Calculated properties

When the W monomer on Mo(110) with a quarter of the first-layer atoms replaced by Ru is calculated with r2SCAN+rVV10 (remark: the added element's arrangement is assumed), the energy change on swapping places with a surface atom is -0.478 eV. We ran r2SCAN+rVV10 on a single Nb adatom on Al(111) (remark: functionals disagree on its spin) and found that its energy change on swapping places with a surface atom is -2.696 eV. We ran RPBE on a single Cr adatom on Fe(100) (remark: functionals disagree on its spin) and found that its energy change on swapping places with a surface atom is -0.303 eV. When the W monomer on Cu(100) with a quarter of the first-layer atoms replaced by Co is calculated with PBEsol (remark: a lower site may have been missed; the adatom is metastable, as it's lower once it enters or rearranges the surface; functionals disagree on its spin; the added element's arrangement is assumed), the energy change on swapping places with a surface atom is -0.737 eV.